* Hf$_{2}$NTiV (P4/mmm): PBEsol+DMFT largest persistent d-electron local moment in the paramagnet 1.129 μB, maximum equal-time d-shell moment 2.238 μB, quasiparticle mass renormalization 1.706
* FeTa$_{5}$ (P4/mmm): MS2 calculated energy band gap 0.00 eV
* TeV$_{2}$ (P4/nmm), same cell size and shape as Ta$_{2}$Te: rVV10 (remark: doubtful: a control may not isolate what it is meant to, or may not be quite as described; without LO-TO splitting) highest phonon wavenumber at q = 0 (without LO–TO splitting) 260 cm⁻¹
* BaScO3 (Pm-3m): LDA+SOC near-Fermi-level density of states (DOS, window half-width ≈ 0.2 eV) 1.067 states/eV per atom